Computed values

gas-phase reaction GeH3(OiPr) → GeH2(OiPr) + H by PBE0-D3(BJ) → bond dissociation enthalpy at 298 K 330.1 kJ/mol, reaction entropy at 298 K and 1 bar 117 J/(mol K)
gas-phase reaction SiH3(CF3) → SiH2(CF3) + H by PBE0-D3(BJ) → bond dissociation enthalpy at 298 K 369.7 kJ/mol, reaction entropy at 298 K and 1 bar 127 J/(mol K)
gas-phase reaction ZnMe(StBu) → ZnMe + StBu by ωB97M-V//PBE0-D3(BJ) (remark: not checked against measurements) → bond dissociation enthalpy at 298 K 338.2 kJ/mol, Gibbs energy of reaction at 298 K and 1 bar 294 kJ/mol, Gibbs energy of reaction at 500 K and 1 bar 261 kJ/mol, Gibbs energy of reaction at 700 K and 1 bar 227 kJ/mol
the gas-phase reaction Hf(OMe)4(SMe2) → Hf(OMe)4 + Me2S by ωB97M-V//PBE0-D3(BJ) (remark: not checked against measurements) → bond dissociation enthalpy at 298 K 41.8 kJ/mol, Gibbs energy of reaction at 298 K and 1 bar -2 kJ/mol, Gibbs energy of reaction at 500 K and 1 bar -33 kJ/mol, Gibbs energy of reaction at 700 K and 1 bar -64 kJ/mol
gas-phase reaction IrCl(CO)2 → Ir(CO)2 + Cl by ωB97M(2)//PBE0-D3(BJ) (remark: not checked against measurements; spin-orbit coupling is treated only roughly) → bond dissociation enthalpy at 298 K 389.6 kJ/mol
the gas-phase reaction Cu(hfac)(PMe3) → Cu(hfac) + PMe3, hfac: hexafluoroacetylacetonato by ωB97M-V//PBE0-D3(BJ) in PySCF (remark: this method missed its lab check) → bond dissociation enthalpy at 298 K 176.3 kJ/mol
gas-phase reaction SnF4(NH2Me) → SnF4 + MeNH2 by ωB97M(2)//PBE0-D3(BJ) (remark: not checked against measurements) → bond dissociation enthalpy at 298 K 130.8 kJ/mol
gas-phase reaction Ge(vinyl)Cl3 → GeCl3 + vinyl by ωB97M(2)//PBE0-D3(BJ) (remark: not checked against measurements) → bond dissociation enthalpy at 298 K 364.7 kJ/mol
the gas-phase reaction PtCp2 → PtCp + Cp by ωB97M(2)//PBE0-D3(BJ) (remark: not checked against measurements) → bond dissociation enthalpy at 298 K 369.4 kJ/mol
gas-phase reaction ReCp(CO)2(PH3) → ReCp(CO)(PH3) + CO by ωB97M-V//PBE0-D3(BJ) (remark: not checked against measurements; a ground state's spin is unsure) → bond dissociation enthalpy at 298 K 283.9 kJ/mol, Gibbs energy of reaction at 298 K and 1 bar 237 kJ/mol, Gibbs energy of reaction at 500 K and 1 bar 203 kJ/mol, Gibbs energy of reaction at 700 K and 1 bar 170 kJ/mol
gas-phase reaction MgCl(SH) → MgCl + SH by ωB97M(2)//PBE0-D3(BJ) (remark: not checked against measurements) → bond dissociation enthalpy at 298 K 334.0 kJ/mol
gas-phase reaction BMe2(SiMe3) → BMe2 + SiMe3 by CCSD(T)//PBE0-D3(BJ) (remark: not checked against measurements) → bond dissociation enthalpy at 298 K 353.9 kJ/mol